Simulation summary

## gaseous [Ti(SMe)4]2
PBE0-D3(BJ) results
shortest Ti-S distance (centre to ligand): 2.264 Å
longest Ti-S distance (centre to ligand): 2.636 Å
intrinsic atomic orbital charge on the central Ti: 0.95 e
Bader charge on the central Ti: 1.84 e
distance between the two central atoms: 3.280 Å

## gaseous Ti(SMe)4, name: tetrakis(methanethiolato)titanium
ωB97X-D3(BJ) results
shortest Ti-S distance (center to ligand): 2.246 Å
longest Ti-S distance (center to ligand): 2.268 Å
smallest S-Ti-S angle: 104 degrees
largest S-Ti-S angle: 116 degrees